First-principles data

compound  space group  system  functional  computed band gap [eV]
strontium titanium aluminum oxide (Sr3TiAl2O9)  P-3m1  -0.5% (0001) biaxial strain  r²SCAN  0.00
PbIn2CaI5Br  P1  -  HSE06  3.25
magnesium zinc selenide (MgZn4Se5)  I-4m2  -  HSE06  2.60
intermetallic Hf6PtAl2  P-62m  -3% (11-20) biaxial strain, out-of-plane dimension fixed  GGA-PBEsol  0.00